r²SCAN gives a neutral V_Ni center (site 2 of 4) in La₂Ni₉Si (lanthanum nickel silicide) (Cmmm) (36-atom cell) an average DOS within approximately ±0.4 eV of the Fermi level of 0.860 states/eV per atom.
r²SCAN gives a neutral V_Al center (site 2 of 2) in W-Al compound W₂Al₅ (P4/mbm) (42-atom cell) (remark: doubtful: a label or description may not fit the structure that was computed) an average outward relaxation of the first-neighbor shell around the defect of -0.211 Å.
MS-PBEl predicts that the (001) surface of ScZr₂P (scandium zirconium phosphide) (Cmcm) (12.5 Å film) has an average DOS within approximately ±0.2 eV of the Fermi level of 0.931 states/eV per atom.
r²SCAN gives a neutral Nb-on-Hf antisite in Hf4NbN4 (I4/m) (36-atom cell, from the pure elements) a defect formation enthalpy ΔHf of 1.09 eV.
AM05 gives CdNi₃O₄ (cadmium nickel oxide) (Pm-3n) a calculated VBM–CBM gap of 0.00 eV.
r²SCAN+rVV10 gives ordered InSe₀.₅S₀.₅ (Imm2) a conduction-band effective mass of 0.15 m_e.
r²SCAN predicts that MgZnC₂N₄ (I2₁2₁2₁) (remark: doubtful) has a harmonic average of the effective mass of holes over crystal directions of 2.082 m_e.
HSE06 gives Sb substituting for Te (next to 5 Ge and 1 Sn) in Sn3Ge3S2Te4 (Cm) (25% Sb) a calculated E_LUMO − E_HOMO of 0.000 eV.